Formula; Space group; Method; Shear modulus μ [GPa]; E [GPa]; Poisson's ratio (μ); Density ρ [g/cm3]; Bulk modulus B [GPa]; A^U
Cl16Hg3Tl10; I4/m; r2SCAN+rVV10; 7.7; 20.9; 0.35; 6.53; 22.6; 0.17